CV2 in Pbcn, +2% uniaxial strain along [100]; GFN1-xTB (tight binding); energy relative to the unstrained cell: 3.071 meV/atom; uniaxial stress, positive in tension: 2.265 GPa
RbYbSe2 in R-3m, +1% biaxial strain in the (0001) plane; OFR2 (remark: 4f levels left out); energy relative to the unstrained cell: 1.486 meV/atom; mean in-plane stress, positive in tension: 0.858 GPa
Zr2FeRh in Cmmm, #65; BEEF-vdW; formation energy: -0.5 eV/atom
β-gallium(II) sulfide, strained +4.5% in shear between [11-20] and [1-100]; rev-vdW-DF2; hole mass (harmonic mean over directions): 0.377 m_e; energy relative to the unstrained cell: 5.583 meV/atom; shear stress: 1.844 GPa
CoPd2PtSe6 in R-3; r2SCAN meta-GGA; volume: 19 Å³/atom
YZrTiNi9 in R3m, #160, (0001) biaxial strain, ε = +2%; r2SCAN+SOC; density of states within about 0.4 eV of the Fermi level: 1.051 states/eV per atom; energy relative to the unstrained cell: 10.40 meV/atom; mean in-plane stress, positive in tension: 6.070 GPa
BaPbBr in R-3m; r2SCAN+D3(BJ); shear modulus (Hill average): 12.64 GPa; Young's modulus (Hill average): 33.27 GPa; elastic constant C11: 48.70 GPa; elastic constant C12: 28.72 GPa; elastic constant C13: 22.35 GPa; elastic constant C33: 34.22 GPa
ordered Hf2.5Zr0.5CP in Amm2, #38, (100) biaxial strain, ε = -1.5%; PET-OMat-S (machine-learned potential); volume: 16 Å³/atom